According to r2SCAN, Pt₃PdGeSi₃ (space group Pm) has an average volume per atom of 15 A^3/atom.
At the PBE level, LiAgCl₂ (lithium silver chloride) (space group P4/mmm) shows a frequency of the lowest Γ-point optical mode (negative values denote imaginary frequencies) of -94.37 cm^-1, a mean high-frequency relative permittivity of 3.950, an orientationally averaged refractive index in the long-wavelength limit of 1.987 and a Δn (ne − no) of 0.000.
At the LAK level, NaScHf2O6 (space group Amm2) (remark: doubtful: it includes the strain energy of another functional's geometry) shows a formation energy per atom of -3.4 eV atom⁻¹.
At the PBEsol level, Mg₆ZnO₇ (magnesium zinc oxide) (space group C2/m) (-0.5% (100) biaxial strain) shows a computed lowest direct bandgap of 4.058 eV.
According to revPBE, a two-dimensional crystal of GeBi₂SeTe₃ has a mh* (harmonic average over directions) of 0.839 m0.
At the SevenNet-0 (machine-learned potential) level, NiAg4 (space group C2/m) shows an average volume per atom of 17 A^3/atom.
According to LAK, the Co-Pt-Cu compound CoPtCu (space group P3m1) has a net magnetization of 0.8 Bohr magnetons per atom.
At the PBE level, Pb₈SeTe₇ (space group C2/m) shows a formation energy per atom of -0.4 eV atom⁻¹.
According to PBEsol+D3(BJ), wurtzite AlP (space group P63mc) (+2% uniaxial strain along [1-100]) has an average volume per atom of 20 A^3/atom.
According to SevenNet-0 (machine-learned potential), cubic MoC (space group Fm-3m) has an arithmetic mean of the Voigt and Reuss shear moduli of 37.13 GPa, a VRH-averaged elastic modulus E of 107.7 GPa, an elastic modulus C11 of 475.7 GPa, an elastic modulus C12 of 295.5 GPa, an elastic modulus C44 of 18.50 GPa and a Poisson's ratio from the Hill-averaged bulk and shear moduli of 0.450. When MoC (hexagonal) is measured, the Poisson's ratio is 0.204.
According to rSCAN, SnMoS₄ (tin molybdenum sulfide) (space group P3m1) (remark: doubtful: it includes the strain energy of another functional's geometry) has a formation energy per atom of -0.5 eV atom⁻¹.
According to PBE, RbLaMn₄As₄ (rubidium lanthanum manganese arsenide) (space group C2/m) has a maximum local spin moment of 3.447 μ_B.